Computed values

PBE predicts that Mg2Pt2Sn (space group P3m1) has a theoretical band gap of 0.00 eV.
PBEsol predicts that tetragonal CsAuBr3 perovskite (compare: elements) has a volume in PBEsol of 32.97 Å³ per atom and a formation energy in PBEsol of -0.893 eV per atom.